DFT results

Crystal	Symmetry	Theory	Remark	Formation energy [eV per atom]
HfAuAg	I4mm	DFT-HSE06	-	-0.29
Mn4FeNi3	Pmmm	SevenNet-l3i5 (machine-learned potential)	-	-0.04
ordered CdSe0.8Te0.2	Immm	DFT-PBEsol	-	-0.42
Pb5MgSe3S3	P4/mmm	DFT-PBEsol	-	-0.64
Mn4GaGe3	R3	DFT-PBEsol	-	-0.16
Cu2BiScSe4	I-42m	DFT-HSE06	-	-0.71
CdAs2S4	R-3m	rev-vdW-DF2	-	-0.32
Mn2Fe3Pt2Pd	Pmm2	DFT-r2SCAN	not the ground state; doubtful: it relaxed to a cell whose proportions differ from the given one's by over 8%	-0.31
InGa3Sb2As2	P3m1	DFT-PBEsol	-	-0.12
Rb2LiAlH6	Fm-3m	DFT-r2SCAN	-	-0.34
HfZr2Ru4Ge2Si2	Immm	DFT-PBEsol	-	-0.76
BaBi2HfO6	R3	DFT-HSE06	-	-2.22
SnSeS	P2/m	DFT-HSE06	doubtful: it includes the strain energy of another functional's geometry	-0.16
Zn2Cd4Se3Te3	Cm	DFT-HSE06	-	-0.68
SnZn4Se5	I-4m2	DFT-r2SCAN	-	-0.66
Sr6SbP5	P31m	DFT-PBEsol	-	-1.02
BaSb4O6	P4/mmm	DFT (LDA)	doubtful: it includes the strain energy of another functional's geometry	-1.55
YSc2SnC	P4/mmm	DFT-PBEsol	-	-0.80
NbWTi4Si2C8	Pm	DFT-r2SCAN	-	-0.15
IrGa2O6	Pnnm	DFT (LDA)	doubtful: it includes the strain energy of another functional's geometry	-1.58
ordered HfS0.5Se1.5	P3m1	PET-OMat-S+D3(BJ) (machine-learned potential)	-	-1.43
1T-platinum(IV) selenide	-	vdW-DF2	doubtful: it includes the strain energy of another functional's geometry	-0.17
MnAuCoGe	F-43m	RPA@PBEsol	doubtful: it includes the strain energy of another functional's geometry	0.10
ordered AgSn1.5Si0.5As3	P1	MACE-MPA-0 (machine-learned potential)	-	-0.02